Simulation summary

We ran r2SCAN on the (110) surface of Fe2GeSi [P4/mmm] (3.9 Å film) (remark: doubtful) and found that its vacuum work function is 4.66 eV.